Simulation summary

r2SCAN, with a whole hole predicts that thionyl difluoride in P2_1/c has an absorption cross-section at the first S K-edge peak with a full core hole of 0.721 Mb, an energy of the first absorption maximum at the sulfur K edge in the full-core-hole (FCH) approximation of 2477.1 eV, a first inflection point of the S K-edge with a full core hole of 2476.5 eV and an energy of the strongest S K-edge peak (full core hole) of 2477.1 eV.